Calculated properties

* Au2SnBi [Pmmn], (100) surface, 4.4 Å film: HISS+SOC work function 4.4 eV
* CaCl2 [P42/mnm], (101) surface, 10.4 Å film: r2SCAN electron affinity 1.7 eV
* Pt₂Au₃Ag₂(001) surface [C2/m], 17.0 Å film: r2SCAN+SOC work function 4.9 eV
* PtNi₂Si₃ [R3m]: PBEsol density of states within about 0.2 eV of the Fermi level 0.421 states/eV per atom
* Co₅NiAl₆ [P2/m]: MACE-MPA-0 (machine-learned potential) volume 12 Å³/atom
* BiSb₃Se₄Te₂ [Cm], 2D sheet, 3 layers: r2SCAN+D3(BJ)-ATM (remark: doubtful) electron affinity 4.6 eV
* ZrTa2Ir2Ga2 [R-3m], (10-11) surface, 11.1 Å film: OFR2 density of states within about 0.2 eV of the Fermi level 0.740 states/eV per atom
* Li₂TeI₆ [R3̄], 2D sheet, 1 layer: rVV10 formation energy -0.9 eV/atom
* Ag₆Ga₄Al₂Se₅S₇ [P1]: r2SCAN volume 23 Å³/atom
* CrWCN [P3m1], (11-20) surface, 7.0 Å film: PBEsol mean distance to the nearest neighbour 1.988 Å, distance between the film's outermost nuclei 5.512 Å, shortest distance between two atoms 1.885 Å
* BiTeO₃I [P2₁/c], Sn replacing Bi, 1 in 4: HSE06+D3(BJ) computed widest gap near the Fermi level 1.161 eV, computed gap between filled and empty levels 1.043 eV, net spin moment of the cell 1 μB, largest spin moment on one atom 0.372 μB
* Bi₄Si₃O₁₂ (bismuth orthosilicate) [I4̄3d], Re replacing Bi, 1 in 8: PBEsol (remark: doubtful: the result may have an error that comes from the set-up or the analysis) largest spin moment on one atom 1.146 μB